Sc2PdSi2(100) surface (P4/mbm), thickness t = 12.6 Å | hybrid DFT (HSE06) | DOS near EF (about ±0.2 eV) 0.474 states/eV per atom
SrPd2Sb2, (100) surface slab, ~14 Å thick, outermost Pd replaced by Cu | HISS | DOS near EF (about ±0.2 eV) 0.310 states/eV per atom
HfAu5 (Cmmm) | HISS | DOS near EF (about ±0.2 eV) 0.332 states/eV per atom
Ta6Ru5Rh, (100) film, about 12 Å thick ({110} on the underlying tetragonal axes), with Fe for the outermost Ru | hybrid DFT (HSE06) | DOS near EF (about ±0.2 eV) 0.552 states/eV per atom | spin polarization near EF -11.30 % | largest local magnetic moment (spin contribution) 2.694 μ_B
TiCoGa2, (001) surface slab, around 9 Å in thickness, indices relative to the ordered structure's axes, outermost Ga exchanged for Si | rMS-RPBEl | DOS near EF (about ±0.2 eV) 0.701 states/eV per atom
D019 WIr3 | HISS (remark: doubtful) | DOS near EF (about ±0.2 eV) 0.388 states/eV per atom
Ti2Ru(100) surface (I4/mmm), thickness t = 4.6 Å | hybrid DFT (HSE06) | DOS near EF (about ±0.2 eV) 0.876 states/eV per atom
Pd4CuIn(100) surface (C2/m), thickness t = 12.5 Å | hybrid DFT (HSE06) | DOS near EF (about ±0.2 eV) 0.289 states/eV per atom